| formula | system | functional | remark | stable defect charge at EF − EV = 0, with EV that of a-Hf0.5Zr0.5O2 [e] | stable defect charge for the Fermi level at the bottom of the conduction band of amorphous Hf0.5Zr0.5O2 [e] |
|---|---|---|---|---|---|
| near-interfacial V_O defect with one N atom added, a-Hf0.5Zr0.5O2 on a-SiO2 | 1.2 angstroms inside the Hf0.5Zr0.5O2 (amorphous) from interface 1 | HISS | one site in one model; shallow levels aren't counted; the passivant doesn't stay bonded at the defect; the defect moves or rebonds away from this site; includes a wider rearrangement of the stack; a more oxidized form may be more stable | 5 | -1 |